First-principles data

Calculations on Cs3NaAu2As2 (Pm) with HSE06 yield a density of 5.616 g/cm³, a mean distance to the nearest neighbour of 2.982 Å, a lattice constant a of 6.477 Å, a lattice constant b of 6.532 Å, a lattice constant c of 6.986 Å and a β of the conventional cell of 105.0 °. Calculations on a neutral vacancy on the Ag sublattice (site 1 of 3) in Sc6IrAg5 (C2/m) (36 atoms/cell) with HISS yield a density of states within about 0.4 eV of the Fermi level of 0.526 states/eV per atom. Calculations on a two-dimensional crystal of BiSb3Se4Te2 (Cm) (2-layer-thick film) with HSE03 (remark: doubtful) yield an ionization energy of 5.64 eV. Calculations on the Ba2PN3(001) surface (P-1) (6.3 Å thick) with LDA yield an ionization energy of 0.83 eV. With HSE06, we obtain for the neutral Sb self-interstitial in Pd7InSb2As2 (C2/m) (48 atoms/cell) a density of states within about 0.4 eV of the Fermi level of 0.274 states/eV per atom. Calculations on the (110) surface of TaN (I41md) (5.1 Å film) with HSE06 yield an electron affinity of 2.52 eV. With LDA, we obtain for Ga incorporated on the Pt sublattice in Li2PtH6 (Fm-3m) (on 1 of 8 sublattice sites) a net spin moment of the cell of 1 μB and a largest spin moment on one atom of 0.044 μB. Calculations on Se substituting for S in La8P3NS3 (R-3m) (1 in 6) with MACE-MPA-0 (machine-learned potential) yield a substitution energy of 0.39 eV.